First-principles data

formula & symmetry & case & method & remark & result \\
\hline
rock-salt lead monoselenide & - & Pb-site Er, with chemical potentials relative to the elements of 0 eV for Er and 0 eV for Pb & r2SCAN+rVV10 with HSE06 band edges + a hydrogenic model with r2SCAN's band mass & the guest's 4f shell is frozen; not checked against measurements & formation energy at the VBM for charge state 0 -3.26 eV \\
BiSbTe3 & P2/m & Ga on Bi's site, an ordered alloy, in the growth that favours it most, with chemical potentials relative to the elements of -0.62 eV for Ga and -0.34 eV for Bi & r2SCAN+rVV10 with HSE06 band edges & an unsure finite-size correction; a lower state may be missing; not checked against measurements & formation energy at the VBM for charge state -1 0.99 eV; formation energy at the VBM for charge state -2 1.41 eV \\